DFT results

a gallium vacancy near the interface of SiO2 with the two polar faces of Al0.25Ga0.75N (IF 1, metal-face (0001) Al0.25Ga0.75N against SiO2, depth 3.2 Å in Al0.25Ga0.75N, NN: 4 N) was studied in TASK (remark: one site in one model; not converged with the cell's size; the same calculation in HSE06 missed its lab check), where its defect effective U parameter centered on charge state -2 equals 0.74 eV.